Computed values

At the r2SCAN with semicore states level, an O atom (bonded to 3 Ga at 1.85 to 1.90 Å) in amorphous Ga2O3 (a-Ga2O3) (undefected host, quenched structure no. 8) (remark: such values missed their lab check; a learned potential made the glass) shows a quadrupole coupling C_Q of ¹⁷O of 6.04 MHz.
According to LAK on r2SCAN geometries, an O atom (bonded to 1 In, 2 Ga and 1 Zn at 1.93 to 2.18 Å) in amorphous 2:1:3 indium-gallium-zinc oxide (undefected host, quenched structure no. 4) (remark: such values missed their lab check; a learned potential made the glass) has a quadrupole coupling C_Q of ¹⁷O of -2.11 MHz.
At the LAK on r2SCAN geometries level, an O atom (neighbours Ga at 1.92 Å (which has 3 O), In at 2.19 Å (6 O), In at 2.21 Å (5 O), In at 2.42 Å (6 O); 2.7 Å from the defect) at an O vacancy (charge 0; the missing O was bonded to 2 In and 2 Ga; nearest metals Ga at 1.6 Å, Ga at 1.7 Å, In at 2.6 Å, In at 2.8 Å and Ga at 3.4 Å) in amorphous In-Ga-O with In:Ga = 2:1 (remark: such values missed their lab check; a learned potential made the glass; includes a lasting rearrangement of the glass) shows a quadrupole coupling C_Q of ¹⁷O of -3.09 MHz and a field-gradient asymmetry η of 0.57.
According to LAK on r2SCAN geometries, an O atom (bonded to 3 Ga at 1.87 to 1.99 Å) in amorphous In-Ga-O with In:Ga = 1:5 (undefected host, quenched structure no. 5) (remark: such values missed their lab check; a learned potential made the glass) has a quadrupole coupling C_Q of ¹⁷O of 4.69 MHz.